Computed values

Rh₆Al₂B(111) in Fm3̄m, No. 225, 4.5 Å film by HSE06 → work function 4.80 eV
MgZr4Rh5 in P4/mmm, (110) surface, 9.2 Å film by HSE06 → work function 4.02 eV
SrMgPd₂(112̄0) in R3̄m, No. 166, 4.5 Å film by HSE06 → work function 3.64 eV
SrCuGe(112̄0) in P6₃/mmc, No. 194, 4.1 Å film by r2SCAN → work function 3.24 eV
LaScPt₂Zn(100) in I4̄m2, No. 119, 4.1 Å film by PBEsol → work function 3.39 eV
Mg6Ga5Al in Immm, (001) surface, 6.4 Å film by SCAN+rVV10 → work function 3.86 eV
Pd2AuGa2 in P4/mbm, (100) surface, 3.6 Å film by HSE03+SOC → work function 4.34 eV
ordered Hf₀.₅Ti₀.₅Te₂ in P2/m, No. 10, two-dimensional (2D) nanosheet, 2 layers by rVV10 → work function 4.99 eV